Calculated properties

Within PBEsol, tetragonal PdCoTi₂ [#123] is found to have a lowest zone-center optical phonon frequency (negative if imaginary) of 102.2 cm-1.
Within MACE-MPA-0 (machine-learned potential), orthorhombic Sn₃Pd₂Au₆Sb [#25] is found to have a lowest zone-center optical phonon frequency (negative if imaginary) of -37.17 cm-1.
Within CAM-B3LYP, trigonal Sb₆SeTe₈ [#156] is found to have a computed energy band gap of 2.21 eV.
hexagonal Cu₄PdSr [#187] was studied in HSE12s, where its computed energy band gap equals 0.00 eV.
Within HSEsol, monoclinic VTa₇C₄ [#6] is found to have an electronic density of states near the Fermi level (within about 0.4 eV) of 0.191 states/eV per atom.
Within optPBE-vdW, orthorhombic CrPSiO [#26] (parallel spin alignment) is found to have a computed energy band gap of 0.00 eV.
cubic AlCoNbLi [#216] (under uniaxial strain of -2.4% in the [110] direction, other dimensions fixed) was studied in HSE06, where its optical absorption threshold at 10 per micron equals 1.782 eV, its reflectivity R(λ = 589 nm) equals 55.02 %, its refractive index at a wavelength of 589 nm equals 6.350, its k (589 nm) equals 1.563, its refractive index at a wavelength of 193 nm equals 1.684 and its k (193 nm) equals 2.144.
orthorhombic SnPb₃S₄ [#65] (under an applied pressure of 6 GPa) was studied in PBEsol, where its V/N equals 23.1 Å3/atom.
Within SOGGA11, tetragonal Pt₂CoW [#139] (FM spin arrangement) (remark: doubtful: it includes the strain energy of another functional's geometry) is found to have a ΔE_f of -0.23 eV/atom.
tetragonal Pt₄CoFe₃ [#123] was studied in r2SCAN, where its net magnetization equals 1.60 μ_B/atom.
Within PBEsol+SOC, MnFeGe2 [P4/mmm] (on the lattice of MnFeSi2) is found to have a computed energy band gap of 0.00 eV.
orthorhombic W₃Ta₂C₂N₃ [#38] (ε_biax = -3% in the (010) plane) was studied in r2SCAN, where its V/N equals 10.1 Å3/atom.